DFT-PBE run on InO₄ScZn in R3m, #160, neutral zinc-on-indium antisite, supercell of 28 atoms finished: net spin magnetization integrated over the cell = 0.975 Bohr magnetons, largest single-site spin moment (m_max) = 0.131 Bohr magnetons
DFT-PBEsol run on GeO₄Sn in Cmmm, #65, phosphorus-on-oxygen substitution (next to 2 Ge and 1 Sn), 1/16 substitution finished: net spin magnetization integrated over the cell = 0.969 Bohr magnetons, largest single-site spin moment (m_max) = 0.382 Bohr magnetons
MS2 run on spinel GeMg₂O₄, neutral magnesium-site vacancy, supercell of 28 atoms finished: net spin magnetization integrated over the cell = 2 Bohr magnetons, largest single-site spin moment (m_max) = 0.346 Bohr magnetons
MS2 run on GeSe₄Sn in I4̄, #82, gallium-on-tin substitution, 1/5 substitution finished: net spin magnetization integrated over the cell = 0.927 Bohr magnetons, largest single-site spin moment (m_max) = 0.082 Bohr magnetons
DFT-PBEsol run on Al₂InN₄Sc in P2/m, #10, neutral nitrogen-site vacancy (next to 3 Al, 2 In and 1 Sc), supercell of 32 atoms (remark: doubtful) finished: net spin magnetization integrated over the cell = 0.160 Bohr magnetons, largest single-site spin moment (m_max) = 0.021 Bohr magnetons
DFT (r2SCAN) run on AlGaIn₂O₆ in P6̄m2, #187, neutral indium-site vacancy, supercell of 30 atoms finished: net spin magnetization integrated over the cell = 2.999 Bohr magnetons, largest single-site spin moment (m_max) = 0.351 Bohr magnetons
revPBE run on rock-salt BaO in Fm-3m, neutral Ba vacancy, 32-atom cell finished: net spin magnetization integrated over the cell = 1.982 Bohr magnetons, largest single-site spin moment (m_max) = 0.242 Bohr magnetons
DFT-PBEsol run on O₆Si₂Sn in C2, #5, aluminum-on-tin substitution, 1/4 substitution finished: net spin magnetization integrated over the cell = 1 Bohr magnetons, largest single-site spin moment (m_max) = 0.135 Bohr magnetons
PBEsol+U run on MnWO4 in P2/c, Mo substituting for W, 1 in 4 finished: net spin magnetization integrated over the cell = 20 Bohr magnetons, largest single-site spin moment (m_max) = 4.549 Bohr magnetons
DFT-PBEsol run on CdMgO₈S₂ in Amm2, #38, nitrogen-on-oxygen substitution (site 2 of 4), 12.5% N doping finished: net spin magnetization integrated over the cell = 1 Bohr magnetons, largest single-site spin moment (m_max) = 0.515 Bohr magnetons
DFT (LDA) run on Mg2TiGeO6 in R3, Bi substituting for Ti, 1 in 4 finished: net spin magnetization integrated over the cell = 1 Bohr magnetons, largest single-site spin moment (m_max) = 0.184 Bohr magnetons
DFT-PBEsol run on GaLu₃O₆ in R3̄, #148, neutral gallium-site vacancy (site 2 of 2), supercell of 40 atoms finished: net spin magnetization integrated over the cell = 3 Bohr magnetons, largest single-site spin moment (m_max) = 0.232 Bohr magnetons
DFT-PBEsol run on CsI₆RbSn in F4̄3m, #216, aluminum-on-tin substitution, 1/4 substitution (remark: doubtful) finished: net spin magnetization integrated over the cell = 0.414 Bohr magnetons, largest single-site spin moment (m_max) = 0.029 Bohr magnetons
DFT-PBEsol run on Y2SSe2 in P-6m2, Br substituting for S, under -1% of biaxial strain in the (0001) plane (on the ordered crystal's own axes), 1 in 7 (remark: doubtful: the moment doesn't fit the electron count, so bands are partly filled on this k-mesh) finished: net spin magnetization integrated over the cell = 0.503 Bohr magnetons, largest single-site spin moment (m_max) = 0.048 Bohr magnetons
DFT-PBEsol run on AlGaIn₂N₄ in P3m1, #156, cadmium-on-aluminum substitution, 1/4 substitution (remark: doubtful) finished: net spin magnetization integrated over the cell = 0.136 Bohr magnetons, largest single-site spin moment (m_max) = 0.026 Bohr magnetons
DFT-PBEsol run on GeSi₂Sn in Pmm2, #25, manganese-on-silicon substitution (next to 2 Ge and 2 Si), 1/16 substitution (remark: doubtful: the moment doesn't fit the electron count, so bands are partly filled on this k-mesh) finished: net spin magnetization integrated over the cell = 3.249 Bohr magnetons, largest single-site spin moment (m_max) = 3.107 Bohr magnetons
DFT (LDA) run on SnGeSi2O8 in Pm, Bi substituting for Sn, 1 in 4 (remark: doubtful: the moment doesn't fit the electron count, so bands are partly filled on this k-mesh) finished: net spin magnetization integrated over the cell = 0.889 Bohr magnetons, largest single-site spin moment (m_max) = 0.180 Bohr magnetons
DFT (LDA) run on SnSi4C5 in Cm, neutral Si vacancy (site 3 of 4), 30-atom cell (remark: doubtful: the moment doesn't fit the electron count, so bands are partly filled on this k-mesh) finished: net spin magnetization integrated over the cell = 0.671 Bohr magnetons, largest single-site spin moment (m_max) = 0.236 Bohr magnetons
DFT-PBE run on trirutile MgO₆Sb₂, nitrogen-on-oxygen substitution (site 1 of 2), 1/24 substitution finished: net spin magnetization integrated over the cell = 1 Bohr magnetons, largest single-site spin moment (m_max) = 0.934 Bohr magnetons
DFT-PBEsol run on CCsNS in Pnma, #62, gallium-on-carbon substitution, 1/8 substitution finished: net spin magnetization integrated over the cell = 1 Bohr magnetons, largest single-site spin moment (m_max) = 0.540 Bohr magnetons
DFT-PBE run on beta-CSi, neutral lithium in an interstitial position, supercell of 54 atoms (remark: doubtful) finished: net spin magnetization integrated over the cell = 0.249 Bohr magnetons, largest single-site spin moment (m_max) = 0.001 Bohr magnetons
DFT-PBEsol run on BiF₆Li in R3̄, #148, molybdenum-on-bismuth substitution, 1/4 substitution (remark: doubtful: the moment doesn't fit the electron count, so bands are partly filled on this k-mesh) finished: net spin magnetization integrated over the cell = 0.877 Bohr magnetons, largest single-site spin moment (m_max) = 0.200 Bohr magnetons
DFT-PBEsol run on CdCr₂Se₄ in I4₁/amd, #141, gold-on-cadmium substitution, 1/4 substitution finished: net spin magnetization integrated over the cell = 22.98 Bohr magnetons, largest single-site spin moment (m_max) = 2.919 Bohr magnetons
DFT-PBEsol run on GaInN₃Sc in Imm2, #44, neutral nitrogen interstitial, in-plane biaxial strain of -2.4%, (001)-oriented ({001} in the tetragonal setting), supercell size 30 atoms finished: net spin magnetization integrated over the cell = 1 Bohr magnetons, largest single-site spin moment (m_max) = 0.233 Bohr magnetons
PBE0 run on LaBi2FeO6 in R3, neutral Fe-on-Bi antisite (site 1 of 2), 30-atom cell finished: net spin magnetization integrated over the cell = 20 Bohr magnetons, largest single-site spin moment (m_max) = 4.203 Bohr magnetons
HSE06+D3(BJ) run on GaAl5As6 in Cm, Pb substituting for Al (site 4 of 5), 6.67% Pb finished: net spin magnetization integrated over the cell = 1 Bohr magnetons, largest single-site spin moment (m_max) = 0.091 Bohr magnetons
DFT-PBE run on GeSi in Pnma, #62, nitrogen-on-germanium substitution, 1/16 substitution (remark: doubtful) finished: net spin magnetization integrated over the cell = 0.280 Bohr magnetons, largest single-site spin moment (m_max) = 0.014 Bohr magnetons
DFT-PBE run on GaN₄Sc₃ in P4/mmm, #123, silicon-on-nitrogen substitution (next to 6 Sc), 6.25% Si doping (remark: doubtful) finished: net spin magnetization integrated over the cell = 0.125 Bohr magnetons, largest single-site spin moment (m_max) = 0.022 Bohr magnetons
rev-vdW-DF2 run on PdPtS₂Se₂ in P1̄, #2, bromine-on-selenium substitution (next to 2 Pt and 1 Se), 25% Br doping finished: net spin magnetization integrated over the cell = 0.979 Bohr magnetons, largest single-site spin moment (m_max) = 0.287 Bohr magnetons
PBE+D3 run on GaN in I4̄m2, #119, carbon-on-nitrogen substitution, (001)-oriented, in-plane biaxial strain of -2.4%, 1 of 16 sites doped (remark: doubtful: the moment doesn't fit the electron count, so bands are partly filled on this k-mesh) finished: net spin magnetization integrated over the cell = 0.508 Bohr magnetons, largest single-site spin moment (m_max) = 0.170 Bohr magnetons
DFT-PBEsol run on Fe₃InO₆ in R3, #146, neutral oxygen-site vacancy (site 2 of 2), supercell of 40 atoms finished: net spin magnetization integrated over the cell = 18.08 Bohr magnetons, largest single-site spin moment (m_max) = 3.715 Bohr magnetons
PBE+D3(BJ) run on Li2S in Immm, Bi substituting for S, under +3.6% of biaxial strain in the (110) plane, 1 in 8 finished: net spin magnetization integrated over the cell = 0.910 Bohr magnetons, largest single-site spin moment (m_max) = 0.312 Bohr magnetons